DFT results

Ge4SeSTe2 (Pm), 1 + 1 superlattice | PBEsol (remark: doubtful: the gap is so narrow that the bands may be crossed or inverted) | theoretical Eg 0.05 eV
Te2Se, sheet, two layers, parallel, Te over Te | HSE12s (remark: doubtful: a label or description may not fit the structure that was computed) | theoretical Eg 0.66 eV
cubic Ni₆MnBi intermetallic (No. 225), 1/1 SL | LDA | theoretical Eg 0.00 eV
trigonal YCu₃AsP (No. 156), 1/1 SL | HSE06 | theoretical Eg 0.00 eV